{"formula": "4H-SiC", "case": "substitutional vanadium on the Si site adjacent to a F interstitial, 4H polytype, charge +1, spin 1/2, on the quasi-cubic site of Si, about C1 symmetry, nucleus: V with 1 F at 1.85 Å, 4 C at 1.91 to 2.14 Å and 3 Si at 2.52 to 2.57 Å, part of the defect and with the most spin", "xc": "HSE06", "remark": "transition-metal guests' couplings missed their lab check; the orbital term is left out, and may be large", "smallest-magnitude principal value of the ⁵¹V hyperfine tensor [MHz]": 20.2, "A(⁵¹V) principal value (second largest in magnitude) [MHz]": -55.7, "largest-magnitude principal value of the ⁵¹V hyperfine tensor [MHz]": -285, "core-polarization contribution to the isotropic ⁵¹V hyperfine coupling constant [MHz]": -237}
{"formula": "Ti5Si3", "sg": "P63/mcm", "case": "added Sn atom, having taken the site of one Si, which it pushed off", "xc": "r2SCAN", "local magnetic moment on Sn [μ_B]": 0, "defect relaxation volume [Å3]": 22.2, "shortest tin-titanium distance [Å]": 2.69, "shortest tin-silicon distance [Å]": 3.02}
{"formula": "splitting of adsorbed SiCl4 into adsorbed SiCl3 and one chlorine adatom on Si-terminated CoSi2(111) with silicon predeposited at an areal density of 16.1 atoms/nm²", "case": "1.12 nm² surface supercell", "xc": "rev-vdW-DF2", "remark": "this method missed its lab check on clean surfaces' barriers", "ETS − EIS, with the adsorbed reactant as initial state [eV]": 0.74, "saddle-point energy with respect to the gaseous reactant [eV]": 0.37}
{"formula": "gaseous CoCp(CO)(py)", "case": "name: carbonyl(cyclopentadienyl)(pyridine)cobalt", "xc": "G0W0@ωB97X-D3(BJ)//ωB97X-D3(BJ)", "remark": "not checked against measurements; a ground state's spin is unsure", "IE of occupied level 43, numbered from the top with degenerate levels merged [eV]": 33.8}
{"formula": "Si-terminated CoSi2(111)/Ru(0001) coincidence interface with Mo on the Co site", "case": "0.86 nm² of interface per solute atom, supercell with 7:13 surface cells, rotation angle 5.2°, in-plane strains in Ru of 2% and 2%", "xc": "r2SCAN", "remark": "not checked against measurements; an idealized interface, with no sites tried inside the Ru; the conductor would break within itself first", "free-surface segregation energy from its most stable form, off the lattice sites beside an empty Co site, in bulk CoSi2 (negative if bound) (solute on the Ru fracture surface) [eV]": 0.22}
{"formula": "monoclinic Ga2O3 (β phase, C2/m) with a substitutional P density of 6.3×10²⁰/cm³ (1.67% of the Ga lattice sites)", "case": "periodic neutral impurity centers of C1h symmetry, 4 O in the first coordination shell, pristine r2SCAN lattice vectors, non-SOC calculation", "xc": "LAK on r2SCAN geometries", "remark": "not checked against measurements", "doped-to-undoped band velocity ratio at the Fermi surface, corrected for supercell band folding": 0.99, "spectral weight of the unfolded band at the Fermi surface [%]": 98, "P band character at EF [%]": 0.5, "fraction of the band on the replaced host atom prior to doping, at the Fermi surface [%]": 0.8}
{"formula": "the reaction CH3NH* → CH3N* + H* on Mo/Si-terminated tetragonal MoSi2(110)", "xc": "harmonic transition-state theory on RPBE//rev-vdW-DF2", "log10(k1/s⁻¹), forward step, T = 200 °C": 3.0, "log10(k1/s⁻¹), forward step, T = 300 °C": 4.8, "log10(k1/s⁻¹), forward step, T = 400 °C": 6.1, "log₁₀(k_−1/s⁻¹), reverse step, per site with θ = 1 for each reacting adsorbate, T = 300 °C": -0.1}
{"formula": "bare GaN(10-10) surface", "case": "etch step *GaCl + Cl2(g) → *GaCl-Cl + Cl (on 1 N), where Cl is shared with Ga (Cl2 splitting its Cl-Cl bond; once the site has reacted with 1 Cl2), surface unit cell of 0.99 nm²", "xc": "HSE06-D3(BJ)//r2SCAN+rVV10", "remark": "not checked against measurements; a barrierless path may exist; a higher saddle may lie on the way; a lower path may exist; other bonds change too; the product is barely a minimum; the product isn't quite the equation's; the saddle covers only a later part of the step; the saddle covers only part of the step", "activation energy of the reverse reaction [eV]": 0.05}